Simulation summary

Li3Zn [Fm-3m]; r²SCAN; bulk modulus: 24 GPa
AgAl4IrNi2 [R-3m, #166]; LDA; density of states within about 0.2 eV of the Fermi level: 0.328 states/eV per atom
cesium magnesium fluoride [Pm-3m, #221], started as P4/mbm; HSE06; calculated band gap: 9.01 eV
Se4Sn3 [C2/m, #12], -3% biaxial strain in the (001) plane; r²SCAN; longest distance from Se to its first shell of neighbours: 3.034 Å; strain normal to the (001) plane: 3.927 %
CrGeF4 [C2/c], at 3 GPa; PBEsol (remark: doubtful: two programs disagree under PBEsol); largest spin moment on one atom: 3.191 μB
W2Ir3Ru3 [P-3m1], on the lattice of Nb2Ir3Ru3; r²SCAN; density of states within about 0.4 eV of the Fermi level: 0.541 states/eV per atom; shear modulus (Hill average): 194.6 GPa; Young's modulus (Hill average): 482.9 GPa; elastic constant C11: 586.2 GPa; elastic constant C12: 174.5 GPa; elastic constant C13: 160.9 GPa
AsMnNa [P4/nmm, #129]; HSE06+D3(BJ) (remark: not the ground state); calculated band gap: 0.00 eV
Fe4ZnGaN2 [P-6m2]; PBEsol (remark: doubtful: it relaxed to a cell whose proportions differ from the given one's by over 8%); magnetic moment: 0.32 μB/atom